Computed values

Formula  Symmetry  Functional  Heat of formation [eV per atom]
TlAgHgTeSe  Pnma  DFT (PBEsol)  -0.1